{"formula": "W occupying a Ni site at the coincidence-site-lattice Σ9 (221)[1-10] symmetric tilt boundary in CsCl-type NiAl", "case": "segregation site: most compressed Ni, boundary area per solute atom = 0.74 nm²", "xc": "r²SCAN", "remark": "not checked against measurements", "energy of the segregated solute minus that of the solute on a substitutional site in bulk NiAl [eV]": 0.29}